DFT-r2SCAN predicts that SnCd3Ga2O8 in #8 has a mean distance between the gallium site and the 6 closest atoms of 2.100 Å.
DFT-PBEsol predicts that ordered CuIn0.5Ga0.5O2 in #10 has a mean distance between the gallium site and the 6 closest atoms of 2.023 Å.
DFT-PBE gives Ga3InN4 in C2/m a mean distance between the gallium site and the 6 closest atoms of 2.201 Å.
DFT-PBE gives GaScSi2O7 in #5 a mean distance between the gallium site and the 6 closest atoms of 2.033 Å.
DFT-PBE gives GaAg2LuO4 in #12 a mean distance between the gallium site and the 6 closest atoms of 2.068 Å.
DFT-PBE predicts that Sc7GaN8 in P2/m has a mean distance between the gallium site and the 6 closest atoms of 2.227 Å.
DFT-r2SCAN predicts that ordered Sc0.75Ga0.25N in #11 has a mean distance between the gallium site and the 6 closest atoms of 2.188 Å.
DFT-PBE gives ordered Sc0.4Ga0.2Al0.4N in #12 a mean distance between the gallium site and the 6 closest atoms of 2.171 Å.
DFT-PBE gives ordered Sc0.8Ga0.2N in #12 a mean distance between the gallium site and the 6 closest atoms of 2.219 Å.
DFT-PBE predicts that ordered Sc0.5Ga0.5N in #5 has a mean distance between the gallium site and the 6 closest atoms of 2.183 Å.
DFT-PBEsol predicts that GaInO3 in #12 has a mean distance between the gallium site and the 6 closest atoms of 2.045 Å.
PBE+D3(BJ) predicts that Ga2Sb2SeTe5 in Cm has a mean distance between the gallium site and the 6 closest atoms of 2.899 Å.
DFT-PBE gives NaGaP2S7 in C2 a mean distance between the gallium site and the 6 closest atoms of 2.499 Å.
DFT-PBEsol gives Ga2InYN4 in #10 a mean distance between the gallium site and the 6 closest atoms of 2.178 Å.
DFT-PBEsol predicts that Sn2Ga in #3 has a mean distance between the gallium site and the 6 closest atoms of 2.861 Å.
DFT (LDA) predicts that GaSc6YN8 in #6 has a mean distance between the gallium site and the 6 closest atoms of 2.233 Å.
DFT-PBE predicts that Zn2GaAl3O8 in Cm has a mean distance between the gallium site and the 6 closest atoms of 2.073 Å.
PBE+D3(BJ) gives Ga2Sb2S3Te3 in Cm a mean distance between the gallium site and the 6 closest atoms of 2.830 Å.
DFT-PBEsol predicts that ordered Ga0.25In0.25Al0.5N in #10 has a mean distance between the gallium site and the 6 closest atoms of 2.167 Å.